Crystal; Symmetry; Case; Functional; Result
VZrCN; R-3m; -; AM05; electronic DOS in a window of about ±0.4 eV centered on the Fermi energy 0.478 states/eV per atom
CsHg; P-1; Al substituting for Hg (7-fold site), 1 in 16; DFT-PBEsol; electronic DOS in a window of about ±0.4 eV centered on the Fermi energy 0.701 states/eV per atom
calcium rhodium silver nitride (Ca2RhAgN); No. 123; -; DFT (LDA); "electronic DOS in a window of about ±0.4 eV centered on the Fermi energy 0.378 states/eV per atom; arithmetic mean of the Voigt and Reuss shear moduli 48.79 GPa; aggregate Young's modulus Y (VRH) 125.1 GPa; C11 152.2 GPa; C12 22.00 GPa; C13 57.88 GPa"
Ag-In compound Ag7In; No. 225; Mg replacing In, 1 in 4; DFT-PBEsol; electronic DOS in a window of about ±0.4 eV centered on the Fermi energy 0.263 states/eV per atom
lanthanum indium carbide (La9In3C2); No. 164; neutral La vacancy defect (14-fold site), 28-atom cell; DFT-r2SCAN; electronic DOS in a window of about ±0.4 eV centered on the Fermi energy 0.761 states/eV per atom
Mg-La-Sn compound MgLaSn6; No. 123; -; r²SCAN+D3(BJ); electronic DOS in a window of about ±0.4 eV centered on the Fermi energy 0.417 states/eV per atom
Ti-Nb-Au compound Ti5Nb2Au; No. 139; Zr replacing Ti (next to 8 Ti), 1 in 20; DFT-HSE06; electronic DOS in a window of about ±0.4 eV centered on the Fermi energy 0.991 states/eV per atom
lanthanum palladium silver antimonide (La2Pd4AgSb3); No. 115; neutral Sb vacancy defect (5-fold site), 30-atom cell; HISS; electronic DOS in a window of about ±0.4 eV centered on the Fermi energy 0.329 states/eV per atom
Ti-Ga-Sn compound Ti4GaSn; No. 187; Al replacing Ga, 1 in 6; r²SCAN+SOC; electronic DOS in a window of about ±0.4 eV centered on the Fermi energy 0.881 states/eV per atom
La2Cu4Ge3As; P4mm; Si substituting for Ge (site 1 of 3), 1 in 9; DFT (LDA); electronic DOS in a window of about ±0.4 eV centered on the Fermi energy 0.247 states/eV per atom
La-Rh-Zn compound La2Rh3Zn; No. 166; -; DFT-r2SCAN; electronic DOS in a window of about ±0.4 eV centered on the Fermi energy 0.443 states/eV per atom
platinum selenide (Pt3Se4); No. 166; Cl replacing Se (site 2 of 2), 1 in 16; vdW-DF3-opt1; electronic DOS in a window of about ±0.4 eV centered on the Fermi energy 0.338 states/eV per atom
Cu4TeSe5; No. 59; Sb replacing Se (next to 4 Cu), 1 in 20; BEEF-vdW; electronic DOS in a window of about ±0.4 eV centered on the Fermi energy 0.570 states/eV per atom
Sr-Pd-Bi compound SrPd2Bi; No. 59; -; DFT-HSE06; electronic DOS in a window of about ±0.4 eV centered on the Fermi energy 0.388 states/eV per atom
scandium germanide (Sc5Ge3); No. 193; -; SCAN+rVV10; electronic DOS in a window of about ±0.4 eV centered on the Fermi energy 0.590 states/eV per atom
Rh-Pt compound Rh7Pt; No. 225; Co replacing Pt, 1 in 4; DFT-r2SCAN; "electronic DOS in a window of about ±0.4 eV centered on the Fermi energy 1.324 states/eV per atom; DOS spin polarization near EF 2.28 %; maximum spin magnetic moment on a single atom 2.164 Bohr magnetons"
iridium bismuth oxide (IrBi2O6); No. 7; Sn replacing Bi (site 2 of 2), 25% Sn; r²SCAN+D3(BJ)-ATM; electronic DOS in a window of about ±0.4 eV centered on the Fermi energy 0.400 states/eV per atom
gamma2-Mn5Al8; R3m; Re substituting for Mn (next to 6 Al and 6 Mn), 1 in 10; r²SCAN+rVV10; "electronic DOS in a window of about ±0.4 eV centered on the Fermi energy 0.494 states/eV per atom; DOS spin polarization near EF -19.19 %; cell spin magnetic moment 26.25 Bohr magnetons; maximum spin magnetic moment on a single atom 3.257 Bohr magnetons"
Sc-Ta-Ru compound ScTa3Ru4; No. 123; -; DFT-HSE06; electronic DOS in a window of about ±0.4 eV centered on the Fermi energy 0.643 states/eV per atom
Ta-V-Cu compound Ta2V3Cu; No. 166; -; DFT (LDA); electronic DOS in a window of about ±0.4 eV centered on the Fermi energy 1.169 states/eV per atom
Mn3Fe2Pd2Ni3; P4mm; Au substituting for Pd (next to 8 Fe and 4 Pd), 12.5% Au; DFT-r2SCAN; "electronic DOS in a window of about ±0.4 eV centered on the Fermi energy 0.543 states/eV per atom; DOS spin polarization near EF -49.33 %; cell spin magnetic moment 83.82 Bohr magnetons; maximum spin magnetic moment on a single atom 3.956 Bohr magnetons"
Ti-Ta-Al compound Ti2TaAl9; No. 69; neutral H interstitial, 36-atom cell; OFR2; electronic DOS in a window of about ±0.4 eV centered on the Fermi energy 0.314 states/eV per atom
hafnium niobium nitride (HfNbN2); No. 187; neutral antisite Nb on the Hf sublattice (site 1 of 2), 48-atom cell; DFT-HSE06; electronic DOS in a window of about ±0.4 eV centered on the Fermi energy 0.214 states/eV per atom
Pd-Cu compound Pd5Cu3; No. 65; Ag replacing Cu (next to 2 Cu and 10 Pd), 1 in 12; DFT-PBEsol; electronic DOS in a window of about ±0.4 eV centered on the Fermi energy 0.927 states/eV per atom